DFT results

formula  method  remark  glass-limit thermal conductivity at 300 K from Cahill's formula [W/(m·K)]  high-temperature limit of the Cahill-Pohl minimum thermal conductivity [W/(m·K)]  longitudinal speed of sound [km/s]  shear-wave velocity V_S [km/s]
amorphous B–C–N (61 at.% B, 21 at.% C and 18 at.% N, mass density 2.033 g cm⁻³)  r2SCAN+rVV10  a learned potential made the glass  1.7  2.9  11.0  6.36
amorphous Ti47Si31Nb22 oxide  r2SCAN+rVV10  a learned potential made the glass  0.99  1.1  5.32  3.01